{"compound": "InGaPAs", "space_group": "P3m1", "method": "PW91", "remark": "without LO-TO splitting", "highest-frequency Γ mode without LO–TO splitting [cm⁻¹]": 309}
{"compound": "rhombohedral In₂Ga₃P₅", "space_group": "R3m", "method": "GFN1-xTB (tight binding)", "remark": "without LO-TO splitting", "highest-frequency Γ mode without LO–TO splitting [cm⁻¹]": 377}